Calculated properties

## Rb2ScInO4 (P2/m, #10), gap: HSE06
the Bethe-Salpeter equation (on r2SCAN's bands) results
binding energy of the lowest singlet exciton by the Bethe-Salpeter equation: 0.367 eV
height of the first bright exciton above the lowest singlet: 0.000 meV
separation of the lowest singlet from the first that isn't dark: 0.000 meV

## olivine-type sodium tetrafluoroberyllate, gap: G0W0
the Bethe-Salpeter equation (on r2SCAN's bands) results
binding energy of the lowest singlet exciton by the Bethe-Salpeter equation: 2.113 eV
height of the first bright exciton above the lowest singlet: 275 meV
separation of the lowest singlet from the first that isn't dark: 177 meV
total oscillator strength of the first bright exciton: 0.93 per nm³
best-polarised oscillator strength of the first bright exciton: 2.8 per nm³
height of the lowest singlet exciton above the lowest triplet: 147.6 meV

## Na2ZnGeO4 (Pc), gap: HSE06
the Bethe-Salpeter equation (on r2SCAN's bands) results
binding energy of the lowest singlet exciton by the Bethe-Salpeter equation: 0.599 eV

## Ge2ON2 (Cmc21, #36)
the Bethe-Salpeter equation (on r2SCAN's bands) results
binding energy of the lowest singlet exciton by the Bethe-Salpeter equation: 0.339 eV
height of the first bright exciton above the lowest singlet: 0.000 meV
total oscillator strength of the first bright exciton: 0.28 per nm³
best-polarised oscillator strength of the first bright exciton: 0.9 per nm³
height of the lowest singlet exciton above the lowest triplet: 89.0 meV

## GeOF2 (C2/c, #15)
the Bethe-Salpeter equation (on r2SCAN's bands) results
binding energy of the lowest singlet exciton by the Bethe-Salpeter equation: 0.803 eV
height of the first bright exciton above the lowest singlet: 0.000 meV
total oscillator strength of the first bright exciton: 0.58 per nm³
height of the lowest singlet exciton above the lowest triplet: 237.0 meV

## potassium amide (P21/m, #11)
the Bethe-Salpeter equation (on r2SCAN's bands) results
binding energy of the lowest singlet exciton by the Bethe-Salpeter equation: 0.961 eV
height of the first bright exciton above the lowest singlet: 0.000 meV
total oscillator strength of the first bright exciton: 1.39 per nm³
best-polarised oscillator strength of the first bright exciton: 4.2 per nm³
height of the lowest singlet exciton above the lowest triplet: 253.2 meV

## YHO (P-43m)
the Bethe-Salpeter equation (on r2SCAN's bands) results
binding energy of the lowest singlet exciton by the Bethe-Salpeter equation: 0.516 eV
height of the first bright exciton above the lowest singlet: 0.000 meV
total oscillator strength of the first bright exciton: 2.87 per nm³
best-polarised oscillator strength of the first bright exciton: 2.9 per nm³

## CsSb4O6Cl (P6/mmm, #191)
the Bethe-Salpeter equation (on r2SCAN's bands) results
binding energy of the lowest singlet exciton by the Bethe-Salpeter equation: 0.779 eV
height of the first bright exciton above the lowest singlet: 173 meV
total oscillator strength of the first bright exciton: 4.66 per nm³
best-polarised oscillator strength of the first bright exciton: 7.0 per nm³
height of the lowest singlet exciton above the lowest triplet: 614.3 meV

## K3GeF7 (P4/mbm, #127), gap: G0W0
the Bethe-Salpeter equation (on r2SCAN's bands) results
binding energy of the lowest singlet exciton by the Bethe-Salpeter equation: 1.406 eV
height of the first bright exciton above the lowest singlet: 0.000 meV
separation of the lowest singlet from the first that isn't dark: 0.000 meV
total oscillator strength of the first bright exciton: 0.67 per nm³
best-polarised oscillator strength of the first bright exciton: 1.0 per nm³

## thallium hafnium chloride (Fm-3m, #225)
the Bethe-Salpeter equation (on r2SCAN's bands) results
binding energy of the lowest singlet exciton by the Bethe-Salpeter equation: 1.233 eV
height of the first bright exciton above the lowest singlet: 307 meV
total oscillator strength of the first bright exciton: 2.56 per nm³
best-polarised oscillator strength of the first bright exciton: 2.6 per nm³
height of the lowest singlet exciton above the lowest triplet: 190.3 meV

## K2YInCl6 (Fm-3m, #225)
the Bethe-Salpeter equation (on r2SCAN's bands) results
binding energy of the lowest singlet exciton by the Bethe-Salpeter equation: 0.675 eV
height of the first bright exciton above the lowest singlet: 0.000 meV
height of the lowest singlet exciton above the lowest triplet: 715.5 meV

## rocksalt potassium hydride
the Bethe-Salpeter equation (on r2SCAN's bands) results
binding energy of the lowest singlet exciton by the Bethe-Salpeter equation: 1.063 eV
height of the first bright exciton above the lowest singlet: 0.000 meV
total oscillator strength of the first bright exciton: 12.11 per nm³
height of the lowest singlet exciton above the lowest triplet: 439.2 meV